## InGaZnO$_{4}$ (amorphous, quench rate = 270 K/ps), O atom (bonded to 1 In, 1 Ga and 2 Zn; 2.91 Å from the defect) at an O vacancy (charge 0; the missing O was bonded to 1 In, 1 Ga and 2 Zn; nearest metals Ga at 1.5 Å, Zn at 1.8 Å, In at 2.3 Å, Zn at 2.6 Å and Ga at 3.4 Å)
r2SCAN meta-GGA results
remark: such values missed their lab check; a learned potential made the glass; the structure isn't a minimum in HSE06; includes a lasting rearrangement of the glass; the sign means little, as η is near 1
NQCC C_Q for ¹⁷O: 2.34 MHz
electric-field-gradient (EFG) asymmetry η: 0.94